{"formula": "Ga2Al3As4Sb", "sg": "R3m", "xc": "PET-OMat-S (machine-learned potential)", "lowest optical phonon at the zone centre (negative if imaginary) [cm⁻¹]": 38.84}
{"formula": "TiHfCN", "sg": "P4/mmm", "xc": "PBE", "lowest optical phonon at the zone centre (negative if imaginary) [cm⁻¹]": 218.9}
{"formula": "ZrSnS2Se2", "sg": "Pm", "xc": "PET-OMat-S+D3(BJ) (machine-learned potential)", "lowest optical phonon at the zone centre (negative if imaginary) [cm⁻¹]": 48.43}
{"formula": "AgCuSn", "sg": "I4/mmm", "xc": "r²SCAN", "lowest optical phonon at the zone centre (negative if imaginary) [cm⁻¹]": 65.17}
{"formula": "3R graphite (carbon)", "case": "2D sheet, 2 layers", "xc": "rev-vdW-DF2", "lowest optical phonon at the zone centre (negative if imaginary) [cm⁻¹]": -41.72}
{"formula": "CoAuAl3", "sg": "P3m1", "xc": "EAM (force field)", "lowest optical phonon at the zone centre (negative if imaginary) [cm⁻¹]": 79.98}
{"formula": "Mg2Ag5", "sg": "C2/m", "xc": "EAM (force field)", "lowest optical phonon at the zone centre (negative if imaginary) [cm⁻¹]": 71.65}
{"formula": "W3GeSi5", "sg": "Fmm2", "xc": "MACE-MPA-0 (machine-learned potential)", "lowest optical phonon at the zone centre (negative if imaginary) [cm⁻¹]": 119.7}
{"formula": "VRuO4", "sg": "P21/c", "xc": "SevenNet-0 (machine-learned potential)", "lowest optical phonon at the zone centre (negative if imaginary) [cm⁻¹]": 85.86}
{"formula": "Ag3Al4", "sg": "C2/m", "xc": "EAM (force field)", "remark": "doubtful: it relaxed to a cell whose proportions differ from the given one's by over 8%", "lowest optical phonon at the zone centre (negative if imaginary) [cm⁻¹]": 79.93}
{"formula": "Mo3SSe3Te2", "sg": "Cm", "xc": "MACE-MPA-0+D3(BJ) (machine-learned potential)", "lowest optical phonon at the zone centre (negative if imaginary) [cm⁻¹]": 70.38}
{"formula": "InAl2P2As", "sg": "P3m1", "xc": "PET-OMat-S (machine-learned potential)", "lowest optical phonon at the zone centre (negative if imaginary) [cm⁻¹]": 54.67}
{"formula": "IrNiSi2", "sg": "Pmc21", "xc": "PBE", "lowest optical phonon at the zone centre (negative if imaginary) [cm⁻¹]": 114.4}
{"formula": "GeBiTe2", "sg": "R-3m", "xc": "PET-OMAD-S (machine-learned potential)", "lowest optical phonon at the zone centre (negative if imaginary) [cm⁻¹]": 65.17}
{"formula": "GeBi2Se2Te2", "sg": "R3m", "xc": "LDA", "lowest optical phonon at the zone centre (negative if imaginary) [cm⁻¹]": 39.36}
{"formula": "HfTaSe4", "sg": "P2/m", "xc": "LDA", "lowest optical phonon at the zone centre (negative if imaginary) [cm⁻¹]": 78.43}
{"formula": "Ag2CuSn", "sg": "Pmmn", "xc": "PET-OMat-S (machine-learned potential)", "lowest optical phonon at the zone centre (negative if imaginary) [cm⁻¹]": 16.98}
{"formula": "ZrCuInBi", "sg": "P4/nmm", "xc": "PET-OMat-S (machine-learned potential)", "lowest optical phonon at the zone centre (negative if imaginary) [cm⁻¹]": 36.17}
{"formula": "In3P2As", "sg": "I-4m2", "xc": "PBE", "lowest optical phonon at the zone centre (negative if imaginary) [cm⁻¹]": 54.63}
{"formula": "Ti3Ta2NbC6", "sg": "C2/m", "xc": "PET-OMat-S (machine-learned potential)", "lowest optical phonon at the zone centre (negative if imaginary) [cm⁻¹]": 119.8}
{"formula": "WMoC", "sg": "P21/c", "xc": "PBE", "lowest optical phonon at the zone centre (negative if imaginary) [cm⁻¹]": 110.4}
{"formula": "In2GaAl2As5", "sg": "R3m", "xc": "PBEsol", "lowest optical phonon at the zone centre (negative if imaginary) [cm⁻¹]": 34.64}
{"formula": "CuInAl", "sg": "Fmmm", "xc": "PET-MAD-S 1.6 (machine-learned potential)", "lowest optical phonon at the zone centre (negative if imaginary) [cm⁻¹]": 70.95}
{"formula": "ordered In0.5Ga0.5Se", "sg": "P63mc", "xc": "r2SCAN+D4", "lowest optical phonon at the zone centre (negative if imaginary) [cm⁻¹]": 16.33}
{"formula": "HfTa2C3", "sg": "Immm", "xc": "MACE-MPA-0 (machine-learned potential)", "lowest optical phonon at the zone centre (negative if imaginary) [cm⁻¹]": 109.9}
{"formula": "Li2AuNiO4", "sg": "I-4m2", "xc": "MACE-MPA-0 (machine-learned potential)", "lowest optical phonon at the zone centre (negative if imaginary) [cm⁻¹]": 138.7}
{"formula": "LiMgPdHg", "sg": "F-43m", "xc": "PBE", "lowest optical phonon at the zone centre (negative if imaginary) [cm⁻¹]": 116.3}
{"formula": "ScNbC2", "sg": "R-3m", "xc": "PBE", "lowest optical phonon at the zone centre (negative if imaginary) [cm⁻¹]": 193.1}
{"formula": "LaMnRuSi2", "sg": "I-4m2", "xc": "PET-OMat-S (machine-learned potential)", "lowest optical phonon at the zone centre (negative if imaginary) [cm⁻¹]": 135.4}
{"formula": "ZrMoN2", "sg": "P-6m2", "xc": "PET-OMat-S (machine-learned potential)", "lowest optical phonon at the zone centre (negative if imaginary) [cm⁻¹]": 149.4}
{"formula": "NaSbSSe", "sg": "R3m", "xc": "PET-OMat-S (machine-learned potential)", "lowest optical phonon at the zone centre (negative if imaginary) [cm⁻¹]": 57.51}
{"formula": "CoNi6", "sg": "C2/m", "xc": "MEAM (force field)", "lowest optical phonon at the zone centre (negative if imaginary) [cm⁻¹]": 149.7}